Simulation summary

- Mg<sub>2</sub>Cd<sub>5</sub>Se<sub>7</sub> [R3m]: DFT-r2SCAN calculated band gap 1.43 eV